Computed values

Ti2CrRu in Fm-3m by TM -> DOS near E_F (about ±0.2 eV) 0.975 states/eV per atom, mean Fermi speed 3.434 10⁵ m/s, spin polarisation in the vicinity of the Fermi level -71.99 %, largest local spin magnetic moment μ_spin 1.815 μB
Lu3PdNi2 in P4/mmm, +2% biaxial strain in the (100) plane by AM05 -> DOS near E_F (about ±0.2 eV) 0.643 states/eV per atom
Pd-Co-Al compound Pd₆CoAl₂ in No. 69 by vdW-DF-C09 -> DOS near E_F (about ±0.2 eV) 0.873 states/eV per atom, spin polarisation in the vicinity of the Fermi level -62.17 %, largest local spin magnetic moment μ_spin 1.673 μB
scandium copper phosphide ScCu₃P₂ in No. 164 by rev-vdW-DF2 -> DOS near E_F (about ±0.2 eV) 0.099 states/eV per atom